formula	space group	case	theory	remark	result
Rh(111) (clean)	-	band of the symmetric Rh-C stretch of CH3 bonded to two Rh (one mode per cell) at the reacting site after the step AlMe3 → AlMe2* + Me*, supercell cross-section 1.0 nm²	r2SCAN+rVV10	such values missed their lab check in r2SCAN+rVV10; the product may have lower forms	harmonic frequency ω 449 cm⁻¹; harmonic wavenumber ν̃ of the deuterated analogue (D instead of H) 424 cm⁻¹
rhombohedral LaAlO3	R-3c	W on Al's site	DD-RSH-CAM	-	photoluminescence linewidth at 300 K for recombination of a valence-band hole with the defect in charge state +2 0.77 eV